DFT results

SnMoS4 in No. 8 ((100) in-plane biaxial strain of -3%) was studied in PBE+D3(BJ), where its unit cell dimension a equals 11.79 Å, its lattice constant b equals 3.253 Å, its lattice parameter c equals 6.054 Å, its ρ equals 4.985 g cm⁻³, its mean distance to the closest neighbouring atom equals 2.435 Å and its smallest first-neighbour distance of sulfur equals 2.396 Å.

Within HSE06@PBE, BaSrF2Cl2 in No. 74 (-0.75% strain applied along the [001] axis) is found to have a theoretical energy gap of 7.12 eV.

Within DFT-PBE, PbSnSeTe in No. 160 is found to have a theoretical lowest direct band-gap energy E_dir of 0.203 eV.

zinc-blende InP in F-43m (-3% uniaxial strain along [110], other dimensions held) was studied in GW (G₀W₀@LDA), where its theoretical energy gap equals 1.03 eV. Experiment gives unstrained InP (cubic (-43m), F-43m) a band gap of 1.35 eV.

Within DFT-PBEsol, MgZnO2 in P3m1 is found to have a V/N of 11.9 A^3/atom.

PdFe2 in No. 71 was studied in DFT-PBE, where its magnetic moment equals 1.96 μB per atom.

Within DFT-PBE, ScY2Al2N5 in No. 160 (lattice parameters set to ScIn2Al2N5 values) is found to have a harmonic mean of the directional hole effective masses of 2.555 m_0.

Fe8Co5Pd3 in No. 35 ((001) in-plane biaxial strain of -3%) was studied in DFT-PBE, where its V/N equals 12.1 A^3/atom.

Within DFT-PBEsol, ordered MnS0.5Se0.5 in No. 21 (under +1.12% shear between [001] and [100]) is found to have a largest atomic spin magnetic moment of 3.935 μB.

Within vdW-DF-C09, InSb in No. 123 is found to have an electronic density of states near the Fermi level (within about 0.2 eV) of 0.530 states/eV per atom and an average Fermi velocity of 10.91 10⁵ m/s.

Within DFT-PBE, SnSi11 in No. 5 (remark: doubtful) is found to have an average electron effective mass of 0.28 m_0.

Within DFT (LDA), HgZn4S5 in I-4m2 is found to have a ΔE_f of -0.80 eV per atom.

TaSiC2 in P63mc (+4.5% uniaxial strain along [1-100]) was studied in DFT-PBE, where its V/N equals 12.8 A^3/atom.

Ag2MnGeSe4 in I-42m (on the lattice of Ag2MnGeTe4) was studied in DFT-PBE, where its magnetic moment equals 0.62 μB per atom.

Within MACE-MPA-0 (machine-learned potential), LaLuSc2O6 in No. 155 is found to have a V/N of 13.0 A^3/atom.

Zr3Al3C5 in No. 194 ((0001) in-plane biaxial strain of +1%) was studied in DFT-r2SCAN, where its electronic density of states near the Fermi level (within about 0.4 eV) equals 0.088 states/eV per atom, its strain energy per atom equals 3.748 meV per atom and its mean in-plane stress (negative in compression) equals 4.821 GPa.